formula; space group; case; experimental value; functional; result
tetragonal EuBi2O4I; P4/mmm; -; -; DFT-PBE; "D_calc 8.14 g/cc; decomposition energy ΔE_d (compound minus competing phases) -45 meV atom⁻¹; atomisation energy per atom 4.30 eV atom⁻¹"
LaCuZnP2; P21/c; -; -; DFT-PBE; "D_calc 5.63 g/cc; decomposition energy ΔE_d (compound minus competing phases) -38 meV atom⁻¹; atomisation energy per atom 3.97 eV atom⁻¹"
monoclinic FeRhF8; C2/m; -; -; r²SCAN+U; "D_calc 3.34 g/cc; decomposition energy ΔE_d (compound minus competing phases) 4 meV atom⁻¹"
BaSi3; I4/mmm; no spin; -; DFT-r2SCAN; "D_calc 4.12 g/cc; atomisation energy per atom 4.19 eV atom⁻¹; DOS(E_F) 0.32 per eV per atom"
Sr2PbS3; P-3m1; -; -; r²SCAN+rVV10; "D_calc 4.91 g/cc; decomposition energy ΔE_d (compound minus competing phases) 16 meV atom⁻¹; atomisation energy per atom 4.58 eV atom⁻¹"
monoclinic CH2NCl5; P21/m; -; -; r²SCAN+D4; "D_calc 1.92 g/cc; decomposition energy ΔE_d (compound minus competing phases) 125 meV atom⁻¹"
monoclinic Ba2LaRuO6; P21; -; -; DFT-r2SCAN; "D_calc 6.35 g/cc; atomisation energy per atom 5.69 eV atom⁻¹"
hexagonal LaBr3; P63/m; -; density = 5.1 g/cm³, cohesive energy = 4.32 eV per atom (heats of formation); DFT-PBE; "D_calc 4.86 g/cc; decomposition energy ΔE_d (compound minus competing phases) -317 meV atom⁻¹; atomisation energy per atom 4.11 eV atom⁻¹"
tetragonal ReRu2B3; I41md; -; -; DFT-r2SCAN; "D_calc 11.36 g/cc; decomposition energy ΔE_d (compound minus competing phases) 47 meV atom⁻¹; atomisation energy per atom 6.77 eV atom⁻¹; DOS(E_F) 0.31 per eV per atom"
monoclinic LiCaNiF6; C2/c; -; -; r²SCAN+U; "D_calc 3.41 g/cc; decomposition energy ΔE_d (compound minus competing phases) 10 meV atom⁻¹"
tetragonal LiPdH; P4/mmm; -; -; DFT-PBE; "D_calc 6.17 g/cc; decomposition energy ΔE_d (compound minus competing phases) -23 meV atom⁻¹; atomisation energy per atom 2.94 eV atom⁻¹; DOS(E_F) 0.18 per eV per atom"
vacancy-ordered double perovskite rubidium hexachloroplatinate; -; -; density = 3.94 g/cm³ (cubic, 291 K); DFT-PBE; "D_calc 3.58 g/cc; decomposition energy ΔE_d (compound minus competing phases) -150 meV atom⁻¹; atomisation energy per atom 3.02 eV atom⁻¹"
orthorhombic NaMnF3 (sodium manganese trifluoride); Imma; -; NaMnF3 (Pnma): density = 3.492 g/cm³ (X-ray density); DFT-r2SCAN; "D_calc 3.46 g/cc; decomposition energy ΔE_d (compound minus competing phases) 16 meV atom⁻¹; atomisation energy per atom 4.31 eV atom⁻¹"
trigonal V2OCl2; P-3m1; -; -; r²SCAN+rVV10; "D_calc 3.98 g/cc; atomisation energy per atom 4.95 eV atom⁻¹"
Ni2GaSi3; P-4m2; -; -; DFT-r2SCAN; "D_calc 5.65 g/cc; decomposition energy ΔE_d (compound minus competing phases) -18 meV atom⁻¹; atomisation energy per atom 4.74 eV atom⁻¹; DOS(E_F) 0.17 per eV per atom"
hexagonal ZrFe6Ge6; P6/mmm; -; -; DFT-r2SCAN; "D_calc 7.92 g/cc; decomposition energy ΔE_d (compound minus competing phases) -15 meV atom⁻¹; atomisation energy per atom 4.59 eV atom⁻¹; DOS(E_F) 0.19 per eV per atom"
CrSb3O6; Ima2; -; -; r²SCAN+U; "D_calc 5.13 g/cc; decomposition energy ΔE_d (compound minus competing phases) 107 meV atom⁻¹"
LiYbSb; Pnma; -; -; DFT-r2SCAN; "D_calc 7.06 g/cc; decomposition energy ΔE_d (compound minus competing phases) -67 meV atom⁻¹; atomisation energy per atom 3.10 eV atom⁻¹; DOS(E_F) 0.26 per eV per atom"
monoclinic RbMnS2; C2/c; -; -; DFT-r2SCAN; "D_calc 2.97 g/cc; decomposition energy ΔE_d (compound minus competing phases) 38 meV atom⁻¹; atomisation energy per atom 3.62 eV atom⁻¹"
tetragonal TiMnPt; P4/nmm; -; -; DFT-r2SCAN; "D_calc 10.75 g/cc; atomisation energy per atom 5.20 eV atom⁻¹; DOS(E_F) 0.533 per eV per atom"
hexagonal EuPtSi; P-6m2; -; -; DFT-PBE; "D_calc 9.50 g/cc; decomposition energy ΔE_d (compound minus competing phases) 70 meV atom⁻¹; atomisation energy per atom 4.99 eV atom⁻¹; DOS(E_F) 1.16 per eV per atom"
trigonal TaBS; P-3m1; -; -; r²SCAN+rVV10; "D_calc 8.83 g/cc; decomposition energy ΔE_d (compound minus competing phases) -35 meV atom⁻¹; atomisation energy per atom 6.95 eV atom⁻¹; DOS(E_F) 0.15 per eV per atom"
LiBeN; P213; -; -; DFT-r2SCAN; "D_calc 2.16 g/cc; decomposition energy ΔE_d (compound minus competing phases) 46 meV atom⁻¹; atomisation energy per atom 4.34 eV atom⁻¹"
BaCu4Ge4; I4/m; no spin; -; DFT-r2SCAN; "D_calc 6.94 g/cc; atomisation energy per atom 3.79 eV atom⁻¹; DOS(E_F) 0.292 per eV per atom"
orthorhombic SrCuMn2O6; Cmmm; -; -; r²SCAN+U; D_calc 5.52 g/cc
tetragonal LuCoZnGa4; P4/mmm; -; -; DFT-r2SCAN; "D_calc 8.48 g/cc; atomisation energy per atom 3.53 eV atom⁻¹; DOS(E_F) 0.328 per eV per atom"
Sc2PtSi2; C2/m; -; -; DFT-r2SCAN; "D_calc 6.54 g/cc; decomposition energy ΔE_d (compound minus competing phases) 33 meV atom⁻¹; atomisation energy per atom 5.70 eV atom⁻¹; DOS(E_F) 0.50 per eV per atom"
tetragonal Co2Ni2Zn; I4/mmm; -; -; DFT-PBEsol; "D_calc 9.22 g/cc; DOS(E_F) 0.86 per eV per atom"
orthorhombic WReB2; Amm2; -; -; DFT-r2SCAN; "D_calc 16.00 g/cc; atomisation energy per atom 7.19 eV atom⁻¹; DOS(E_F) 0.39 per eV per atom"
monoclinic Ac2CuSnO6; P21/c; -; -; r²SCAN+rVV10; "D_calc 9.06 g/cc; decomposition energy ΔE_d (compound minus competing phases) -28 meV atom⁻¹; atomisation energy per atom 5.92 eV atom⁻¹"
cubic Cs2PoI6; Fm-3m; -; -; r²SCAN+rVV10; "D_calc 5.02 g/cc; decomposition energy ΔE_d (compound minus competing phases) -84 meV atom⁻¹; atomisation energy per atom 2.43 eV atom⁻¹"
orthorhombic BaCo2O4; Pmmn; -; -; r²SCAN+U; D_calc 6.14 g/cc